WS3 (Pm-3m, no. 221) by PBEsol (remark: doubtful) -> total energy with respect to the P6/mmm structure 34.75 meV per atom